Calculated properties

We ran HSE06 on copper replacing magnesium in MgZnO₂ (space group No. 26) (an ordered alloy) and found that its distance from the Cu atom to its nearest neighbour, O (charge +1) is 1.88 Å, its displacement of the Cu atom from the lattice site (charge +1) is 0.08 Å, its distance from the Cu atom to its nearest neighbour, O (charge 0) is 1.89 Å, its displacement of the Cu atom from the lattice site (charge 0) is 0.05 Å, its distance from the Cu atom to its nearest neighbour, O (charge -1) is 2.00 Å and its displacement of the Cu atom from the lattice site (charge -1) is 0.15 Å.

We ran LDA on perovskite CaTiO₃ with K substituting for 2 Ca and 1 missing O per 8 formula units (lowest arrangement found, stress-free, space group Pm, pseudocubic axes a ≤ b ≤ c) (remark: the same calculation in PBEsol on the r2SCAN+rVV10 structure missed its lab check) and found that its optical permittivity along a is 5.98, its optical permittivity along b is 6.13 and its optical permittivity along c is 5.99.

When fluorine diffusing interstitially in Ta₂C (space group No. 164) is calculated with r2SCAN (remark: not checked against measurements), the migration barrier for diffusion within the (001) plane (without zero-point energy) is 1.80 eV and the migration barrier for diffusion within the (001) plane (with zero-point energy) is 1.77 eV.

We ran LAK on r2SCAN geometries on an O atom (bonded to 3 In and 1 Zn; 2.81 Å from the defect) at an O vacancy holding two H (charge 0; as two H on metals; the missing O was bonded to 2 Ga and 1 Zn; nearest metals Zn at 1.7 Å, Ga at 1.9 Å, Ga at 2.1 Å, Ga at 3.1 Å and Zn at 3.3 Å) in amorphous In-Ga-Zn-O (In:Ga:Zn = 1:2:1) (remark: such values missed their lab check; a learned potential made the glass) and found that its quadrupole coupling C_Q of ¹⁷O is 2.21 MHz.

We ran r2SCAN ΔSCF on r2SCAN+rVV10 geometries on a C atom (bonded to 2 H, C and Si) of intact adsorbed Si(nPr)Cl3 on bare W(110) (coverage 0.88 per nm²) (remark: not checked against measurements; at best metastable, as a reacted form is lower) and found that its core-level C 1s binding-energy shift (relative to C bonded to 2 H, C and Si in gaseous Si(nPr)Cl3, after adding the adsorbate-free surface's work function) is -0.97 eV, its initial-state part of the C 1s shift (relative to C bonded to 2 H, C and Si in gaseous Si(nPr)Cl3, after adding the adsorbate-free surface's work function) is 1.10 eV and its final-state (screening) part of the C 1s shift (relative to C bonded to 2 H, C and Si in gaseous Si(nPr)Cl3, after adding the adsorbate-free surface's work function) is -2.07 eV.

We ran HSE06 on rhodium replacing zinc in B4 ZnO (in its lowest form at each charge) (remark: not checked against measurements) and found that its transition level above valence band (+1/0) is 1.44 eV, its pressure coefficient of the transition level's height above the valence band (+1/0) is -17 meV/GPa and its pressure coefficient of the transition level's depth below the conduction band (+1/0) is 33 meV/GPa.

When antipolar orthorhombic (Pbca) Hf0.5Zr0.5O2 with La on 12.5% of the cation sites and compensating vacancies on 3.12% of the O sites (clamped to the polar phase's (001) plane at 0% biaxial strain, in its own lowest orientation, one quasi-random Hf14Zr14La4O62 cell) is calculated with PBEsol (remark: not checked against measurements), the energy relative to the polar Pca21 film is 3.8 meV per formula unit.

When an intact Ge–Si bond near the interface between SiO₂ and Ge(001) (0.2 Å into the amorphous SiO2 from interface 2, at a site bonded to 2 Ge + 1 O + 1 Si) is calculated with TASK (remark: one site in one model; one charge is only metastable; includes a wider rearrangement of the stack; the defect moves or rebonds away from this site; a lower state of another sort isn't counted; not converged with the cell's size; the same calculation in HSE06 missed its lab check), the transition level above valence band of Ge (+2/0) is -0.70 eV.

When monolayer In₂Se₂Te in the α-In₂Se₃ structure with atomic sequence Se–In–Se–In–Te from bottom to top (the polar form is the one with its fourfold metal below, in the reversed form with its fourfold metal above, on the polar form's lattice) is calculated with PBEsol with spin-orbit coupling (remark: not checked against measurements), the valence band maximum relative to the vacuum above (at Γ) is -4.859 eV and the conduction band minimum relative to the vacuum above (at Γ) is -3.662 eV.

We ran transition-state theory on HSE06-D3(BJ) on r2SCAN+rVV10 geometries on a single Br atom with free-standing graphene containing one Stone-Wales defect (remark: not checked against measurements; bonds of the sheet break open; the atom probably desorbs more easily than it passes; rough, by a factor of ten or more; no tunnelling) and found that its log10 of the rate of crossing the barrier through the sheet in s⁻¹ (from where it lands, 25 °C) is -115.8 and its log10 of the rate of crossing the barrier through the sheet in s⁻¹ (from where it lands, 400 °C) is -45.1.

When SiH(NMe2)3 adsorbed on GaN(0001), with OH on three in four of the top Ga atoms and H2O on the rest (coverage 0.95 per nm², intact) is calculated with r2SCAN+rVV10 (remark: not checked against measurements; the slab has an unscreened polarization field; the surface is metastable, as it has a lower form), the adsorption energy (negative if bound) is -0.69 eV.

We ran r2SCAN+rVV10 on a C atom (in a molecule with no bond to the surface; bonded to 3 H and Si; one of 3 alike) of intact adsorbed SiMe3(NMe2) on a-Si₃N₄ with 4.3 NH₂/nm² and 4.3 NH/nm² (coverage 0.86 per nm²) (remark: one small patch, and a learned potential made the glass; the surface is metastable, as it has a lower form) and found that its bond length C-H is 1.09 Å, its bond length C-Si is 1.87 Å and its height above the adsorbate-free surface's top heavy atom is 1.9 Å.

We ran LAK on r2SCAN geometries on an O atom (bonded to 1 Ga and 3 Zn at 1.86 to 2.03 Å) in amorphous In-Ga-Zn-O (In:Ga:Zn = 1:3:6) (defect-free, quenched sample 6) (remark: such values missed their lab check; a learned potential made the glass) and found that its quadrupole coupling C_Q of ¹⁷O is 2.76 MHz.

When lanthanum replacing niobium in NbN (space group No. 187) (rich limits set by the pure elements or spontaneous vacancies, ignoring other compounds) is calculated with RPBE on r2SCAN geometries (remark: not checked against measurements), the solution energy (Nb-rich, La from bulk La) is 3.72 eV and the solution energy (N-rich, La from bulk La) is 1.81 eV.

When a single Mo adatom on bare GaAs(110) (including any reaction with the surface) is calculated with PBEsol (remark: the same calculation in r2SCAN+rVV10 missed its lab check; may include a change of the surface itself; an atom lies within the surface; it reacts with the surface, and a lower structure may well be missing), the binding energy against the free atom (positive if bound) is 4.51 eV.

When interstitial H near the interface of SiO2 on Si(001) (0.5 Å into the Si from interface 1, bonded to 1 O at charge +1, bonded to 1 Si at charge -1) is calculated with r2SCAN (remark: one site in one model; its depth differs with its charge; the same calculation in HSE06 missed its lab check), the effective correlation energy U (charge 0) is 0.31 eV.